Computed values

amorphous In-Ga-Zn oxide (In:Ga:Zn = 1:4:1), 102 O atoms, defect-free, quenched sample 7 | HSE06 on r²SCAN geometries (remark: such values missed their lab check; a learned potential made the glass) | mean size of the quadrupole coupling C_Q of ¹⁷O (over all) 4.46 MHz | mean size of the quadrupole coupling C_Q of ¹⁷O (over the 3 bonded to 2 metals) 5.74 MHz | mean size of the quadrupole coupling C_Q of ¹⁷O (over the 67 bonded to 3 metals) 5.25 MHz | mean size of the quadrupole coupling C_Q of ¹⁷O (over the 32 bonded to 4 metals) 2.69 MHz
amorphous phase of In-Ga-Zn-O with 3:1:1 cation stoichiometry, 98 O atoms, pristine, quenched model 7 | r²SCAN (remark: such values missed their lab check; a learned potential made the glass) | mean size of the quadrupole coupling C_Q of ¹⁷O (over all) 3.32 MHz | mean size of the quadrupole coupling C_Q of ¹⁷O (over the 35 bonded to 3 metals) 4.84 MHz | mean size of the quadrupole coupling C_Q of ¹⁷O (over the 62 bonded to 4 metals) 2.49 MHz
amorphous phase of In-Ga-Zn-O with 10:1:1 cation stoichiometry, 105 O atoms, pristine, quenched model 6 | r²SCAN (remark: such values missed their lab check; a learned potential made the glass) | mean size of the quadrupole coupling C_Q of ¹⁷O (over all) 3.06 MHz | mean size of the quadrupole coupling C_Q of ¹⁷O (over the 36 bonded to 3 metals) 4.28 MHz | mean size of the quadrupole coupling C_Q of ¹⁷O (over the 69 bonded to 4 metals) 2.43 MHz
amorphous phase of In-Ga-Zn-O with 3:2:1 cation stoichiometry, 102 O atoms, pristine, quenched model 6 | HSE06 on r²SCAN geometries (remark: such values missed their lab check; a learned potential made the glass) | mean size of the quadrupole coupling C_Q of ¹⁷O (over all) 4.10 MHz | mean size of the quadrupole coupling C_Q of ¹⁷O (over the 56 bonded to 3 metals) 5.26 MHz | mean size of the quadrupole coupling C_Q of ¹⁷O (over the 44 bonded to 4 metals) 2.72 MHz